DFT results

At the r2SCAN+rVV10 level, W2VSnSe8 (P3m1, No. 156) shows an atomic volume of 22.3 Å3/atom.